Calculated properties

r2SCAN ΔSCF on r2SCAN+rVV10 geometries run on surface-hydroxylated m-HfO2(-111) (2.3 OH_t and 2.3 OH_br per nm²), O atom (in C2CoNO3; bonded to N) of the adsorbed product of the step Co(CO)3(NO) → Co(CO)2(NO)* + CO, 0.76 nm⁻² coverage (remark: its lab check passed, but had no case like this; the product may have lower forms; less sure, as electrons probably drifted into a level that the hole pulls down) finished: core-level O 1s binding energy (from the vacuum level of the adsorbate-free surface, calibrated to one measured line) = 538.30 eV, core-level O 1s binding-energy shift (relative to the substrate's own line) = 3.10 eV, final-state (screening) part of the O 1s shift (relative to the substrate's own line) = 0.00 eV
HSE06 ΔSCF on r2SCAN+rVV10 geometries run on α-cristobalite SiO2(101) with 4.9 single silanols per nm², surface O atom (bonded to H and Si, and to Hf of the adsorbate; level with the adsorbate-free surface's top heavy atom) beside the adsorbed product of the step O-Hf(NEt2)3* + H → O-Hf(NEt2)2* + HNEt2 (earlier: Hf(NEt2)4 binds at O-H and loses NEt2 as HNEt2), coverage 0.61 per nm² (remark: its lab check passed, but had no case like this; the product may have lower forms) finished: core-level O 1s binding energy (from the vacuum level of the adsorbate-free surface, calibrated to one measured line) = 538.84 eV, core-level O 1s binding-energy shift (relative to the substrate's own line) = 0.89 eV
HSE06 ΔSCF on r2SCAN+rVV10 geometries run on clean h-La2O3(0001) surface, surface O atom (bonded to 3 La, and to C of the adsorbate; 0.4 Å above the adsorbate-free surface's top heavy atom) beside intact adsorbed acetylacetone (enol), 0.83 nm⁻² coverage (remark: its lab check passed, but had no case like this; at best metastable, as a reacted form is lower; a little less sure, as it converged slowly) finished: core-level O 1s binding energy (from the vacuum level of the adsorbate-free surface, calibrated to one measured line) = 535.21 eV
HSE06 ΔSCF on r2SCAN+rVV10 geometries run on monoclinic ZrO2(-111) hydroxylated to 4.5 bridged OH groups/nm², surface O atom (bonded to H and Zr, and to Si of the adsorbate; 0.6 Å above the adsorbate-free surface's top heavy atom) beside intact adsorbed SiH4, 0.75 nm⁻² coverage (remark: its lab check passed, but had no case like this; a bond of the surface opens) finished: core-level O 1s binding energy (from the vacuum level of the adsorbate-free surface, calibrated to one measured line) = 536.85 eV, core-level O 1s binding-energy shift (relative to the substrate's own line) = 2.21 eV
HSE06 ΔSCF on r2SCAN+rVV10 geometries run on hydroxylated anatase TiO2(001) slab with 4.7 terminally bound OH per nm² of surface, surface O atom (bonded to 2 Ti, and to Ti of the adsorbate; 1.0 Å below the adsorbate-free surface's top heavy atom) beside the adsorbed product of the step O-Ti(OMe)3* + H2O → O-Ti(OH)(OMe)2* + MeOH (earlier: Ti(OMe)4 monomer binds at O-H and loses OMe as MeOH), 0.78 nm⁻² coverage (remark: its lab check passed, but had no case like this; the real surface's full reconstruction is left out; the product may have lower forms) finished: core-level O 1s binding energy (from the vacuum level of the adsorbate-free surface, calibrated to one measured line) = 535.36 eV, core-level O 1s binding-energy shift (relative to the substrate's own line) = -0.39 eV
PBEsol ΔSCF on r2SCAN+rVV10 geometries run on a-Al2O3 (7.2 OH/nm²), O atom (bonded to C and Hf; O-C 1.40 Å, O-Hf 1.93 Å) of intact adsorbed Hf(OiPr)4, 0.45 nm⁻² coverage (remark: its lab check passed, but had no case like this; one small patch, and a learned potential made the glass; the surface is metastable, as it has a lower form) finished: core-level O 1s binding energy (from the vacuum level of the adsorbate-free surface, calibrated to one measured line) = 536.00 eV, core-level O 1s binding-energy shift (relative to the substrate's own line) = -0.04 eV
r2SCAN ΔSCF on r2SCAN+rVV10 geometries run on β-Ga2O3 (010) surface without adsorbates, O atom (bonded to H and C; donating an H bond to O) of intact adsorbed HCOOH, 0.73 nm⁻² coverage (remark: its lab check passed, but had no case like this; the surface is metastable, as it has a lower form; at best metastable, as a reacted form is lower; a bond of the surface opens) finished: core-level O 1s binding energy (from the vacuum level of the adsorbate-free surface, calibrated to one measured line) = 537.80 eV, core-level O 1s binding-energy shift (relative to the substrate's own line) = 1.46 eV, initial-state part of the O 1s shift (relative to the substrate's own line) = 0.08 eV, final-state (screening) part of the O 1s shift (relative to the substrate's own line) = 1.38 eV
PBEsol ΔSCF on r2SCAN+rVV10 geometries run on hydroxylated wurtzite ZnO(0001), with 5.6 bridging OH per nm², O atom (in C3H9O3Sn; bonded to C and Sn, and to Zn of the surface) of the adsorbed product of the step O-H* + Sn(OMe)4 → O-Sn(OMe)3* + MeOH, coverage 0.92 per nm² (remark: its lab check passed, but had no case like this; the slab has an unscreened polarization field; the slab's own field lowers the top's lines by roughly 0.2 eV against the substrate's; the product may have lower forms) finished: core-level O 1s binding energy (from the vacuum level of the adsorbate-free surface, calibrated to one measured line) = 534.95 eV, core-level O 1s binding-energy shift (relative to the substrate's own line) = 1.43 eV